Calculated properties

| crystal | system | method | remark | result |
|---|---|---|---|---|
| neutral Fe atom interacting with a neutral Zr atom in vacuum | lowest electronic state found, head-on collision, by centre-of-mass energy | scalar-relativistic CCSD(T) | not checked against measurements; a point of its curve is missing; less sure, as one determinant describes the pair poorly | internuclear separation at closest approach for E = 3 eV 1.475 Å; internuclear separation at closest approach for E = 10 eV 1.357 Å |
| neutral Lu atom interacting with a neutral Hg atom in vacuum | lowest electronic state found, head-on collision, by centre-of-mass energy | scalar-relativistic PBE0 | not checked against measurements | internuclear separation at closest approach for E = 1 eV 2.355 Å; internuclear separation at closest approach for E = 3 eV 2.137 Å; internuclear separation at closest approach for E = 10 eV 1.840 Å; internuclear separation at closest approach for E = 30 eV 1.551 Å; internuclear separation at closest approach for E = 100 eV 1.252 Å; internuclear separation at closest approach for E = 300 eV 1.005 Å |
| neutral La atom interacting with a neutral Pb atom in vacuum | lowest electronic state found, head-on collision, by centre-of-mass energy | scalar-relativistic CCSD(T) | not checked against measurements; less sure, as one determinant describes the pair poorly | internuclear separation at closest approach for E = 1000 eV 0.794 Å |
| an isolated pair of neutral Lu and Pb atoms | lowest electronic state found, head-on collision, by centre-of-mass energy | scalar-relativistic LDA | not checked against measurements | internuclear separation at closest approach for E = 300 eV 1.018 Å; internuclear separation at closest approach for E = 1000 eV 0.776 Å; internuclear separation at closest approach for E = 3000 eV 0.586 Å |